{"compound": "intermetallic Fe₂Rh", "space_group": "P3̄m1", "method": "DFT-r2SCAN", "shear modulus [GPa]": 106, "Young modulus [GPa]": 272}
{"compound": "CuCd₄O₅ (copper cadmium oxide)", "space_group": "P1̄", "method": "r2SCAN+U", "shear modulus [GPa]": 48, "Young modulus [GPa]": 130}
{"compound": "Cr₅B₃ (chromium boride)", "space_group": "I4/mcm", "method": "DFT-r2SCAN", "shear modulus [GPa]": 216, "Young modulus [GPa]": 527}
{"compound": "LiAuTe (lithium gold telluride)", "space_group": "F4̄3m", "method": "r2SCAN+rVV10", "shear modulus [GPa]": 21, "Young modulus [GPa]": 56}
{"compound": "NaSi2N3", "space_group": "Cmc21", "method": "DFT-r2SCAN", "shear modulus [GPa]": 125, "Young modulus [GPa]": 311}
{"compound": "Fe6CoGe", "space_group": "R-3m", "method": "DFT-r2SCAN", "shear modulus [GPa]": 70, "Young modulus [GPa]": 185}
{"compound": "Sr₂Au₂SbAs", "space_group": "Pmmn", "method": "r2SCAN+rVV10", "shear modulus [GPa]": 35, "Young modulus [GPa]": 88}
{"compound": "Cd3TeSe2", "space_group": "Imm2", "method": "r2SCAN+rVV10", "shear modulus [GPa]": 14, "Young modulus [GPa]": 39}
{"compound": "La₂BeGeSiB", "space_group": "P6₃mc", "method": "DFT-PBEsol", "shear modulus [GPa]": 73.9, "Young modulus [GPa]": 177}
{"compound": "ScTiO₃ (scandium titanium oxide)", "space_group": "R3̄", "method": "DFT-r2SCAN", "shear modulus [GPa]": 81, "Young modulus [GPa]": 214}
{"compound": "Sc₆ZnGaC₂ (scandium zinc gallium carbide)", "space_group": "Fm3̄m", "method": "DFT-r2SCAN", "shear modulus [GPa]": 71, "Young modulus [GPa]": 174}
{"compound": "Li₂RuVO₆ (lithium ruthenium vanadium oxide)", "space_group": "Pc", "method": "DFT-r2SCAN", "shear modulus [GPa]": 84, "Young modulus [GPa]": 207}